Calculated properties

formula, space group, case, experiment, theory, remark, result
ordered AuAlSe1.5Te0.5, #5, P = 2 GPa, -, DFT (r2SCAN), -, mean high-frequency relative permittivity 8.289; orientationally averaged refractive index in the long-wavelength limit 2.879
Bi2 K4 Zn1, #166, -, -, DFT (r2SCAN), doubtful, mean high-frequency relative permittivity 5.368; orientationally averaged refractive index in the long-wavelength limit 2.317
Br3 Cl1 Cs1 Ge1 Rb1, #107, -, -, DFT (PBEsol), doubtful, mean high-frequency relative permittivity 5.254; orientationally averaged refractive index in the long-wavelength limit 2.292
Bi2 Lu1 Na1 O6, #146, -, -, DFT (LDA), doubtful, mean high-frequency relative permittivity 6.676; orientationally averaged refractive index in the long-wavelength limit 2.584
Cd3 S5 Se1 Zn3, #156, -, -, DFT (PBEsol), doubtful, mean high-frequency relative permittivity 6.484; Tr(κL)/3 at 300 K 7.607 W m-1 K-1; basal-plane (⊥ c) lattice thermal conductivity at T = 300 K 8.567 W m-1 K-1; lattice thermal conductivity in the c direction at 300 K 5.687 W m-1 K-1; isotropic average of the lattice thermal conductivity tensor at 300 K in the absence of isotopic disorder 7.881 W m-1 K-1; orientationally averaged refractive index in the long-wavelength limit 2.546
F6 Hg1 In1 Rb1, #149, -, -, SOGGA, -, mean high-frequency relative permittivity 2.226; orientationally averaged refractive index in the long-wavelength limit 1.492; signed birefringence (nε − nω) -0.108
Cl6 Ge1 K2, #87, +3% shear deformation between [100] and [001], -, N12, -, mean high-frequency relative permittivity 2.847; orientationally averaged refractive index in the long-wavelength limit 1.687
Mg1 Se4 Si1 Tl2, #121, +2% equibiaxial strain in (001), -, DFT (PBEsol), doubtful, mean high-frequency relative permittivity 8.981; orientationally averaged refractive index in the long-wavelength limit 2.997
Ag2TlPO4, I-42m, -, -, HLE16, -, mean high-frequency relative permittivity 3.192; orientationally averaged refractive index in the long-wavelength limit 1.787
ordered Al1.5Ga0.5SSe2, #8, -, -, DFT (r2SCAN), -, mean high-frequency relative permittivity 4.514; orientationally averaged refractive index in the long-wavelength limit 2.125
ordered In0.25Al0.75P0.5As0.5, #160, P = 6 GPa, -, SOGGA, -, mean high-frequency relative permittivity 9.411; orientationally averaged refractive index in the long-wavelength limit 3.068; signed birefringence (nε − nω) 0.027
Cu2 S2 Si1 Te2 Zn1, #5, -, -, DFT (PBEsol), doubtful, mean high-frequency relative permittivity 10.56; orientationally averaged refractive index in the long-wavelength limit 3.250
Ag1 Cu2 Fr1 Te2, #12, -, -, r2SCAN+D3(BJ)-ATM, -, mean high-frequency relative permittivity 5.447; orientationally averaged refractive index in the long-wavelength limit 2.334
Ge2 Sr1 Te3, #164, -, -, DFT (PBEsol), doubtful, mean high-frequency relative permittivity 20.48; orientationally averaged refractive index in the long-wavelength limit 4.525
Ga1 Mg2 N4 Sb1, #31, -, -, AK13, -, mean high-frequency relative permittivity 4.725; orientationally averaged refractive index in the long-wavelength limit 2.174
O6 Sb2 Sn1 Sr1, #146, -, -, DFT (PBEsol), -, mean high-frequency relative permittivity 4.321; orientationally averaged refractive index in the long-wavelength limit 2.079; signed birefringence (nε − nω) -0.072
zincblende aluminum arsenide, #216, -1.5% axial strain in the [110] direction, "unstrained AlAs (sphalerite, F-43m): electronic permittivity = 8.16 (extrapolated to high frequency); unstrained AlAs (zincblende, F-43m): refractive index = 3.2 (298 K)", AK13, -, mean high-frequency relative permittivity 7.347; orientationally averaged refractive index in the long-wavelength limit 2.711
Ag1 Ba1 S2 Sc1 Se1, #63, P = 2 GPa, -, DFT (PBEsol), doubtful, mean high-frequency relative permittivity 8.214; orientationally averaged refractive index in the long-wavelength limit 2.866
KLi2SbS4, I-42m, -, -, r2SCAN+D4, -, mean high-frequency relative permittivity 4.118; orientationally averaged refractive index in the long-wavelength limit 2.029; signed birefringence (nε − nω) -0.003
Cl3 I1 In1 Na1 Rb2, #6, -, -, DFT (PBEsol), -, mean high-frequency relative permittivity 3.128; orientationally averaged refractive index in the long-wavelength limit 1.769
Br1 Cl5 Rb2 Te1, #8, -, -, DFT (r2SCAN), -, mean high-frequency relative permittivity 3.240; orientationally averaged refractive index in the long-wavelength limit 1.800
Ag2 F5 O1 P1, #44, -, -, r2SCAN+D3(BJ), -, mean high-frequency relative permittivity 2.281; orientationally averaged refractive index in the long-wavelength limit 1.510
PdPbF6, R-3, +1% biaxial strain in the (0001) plane, -, SG4, -, mean high-frequency relative permittivity 3.771; orientationally averaged refractive index in the long-wavelength limit 1.942
Ba2 O6 Pd1 Zr1, #225, -, -, DFT (r2SCAN), -, mean high-frequency relative permittivity 6.428; orientationally averaged refractive index in the long-wavelength limit 2.535; signed birefringence (nε − nω) 0.000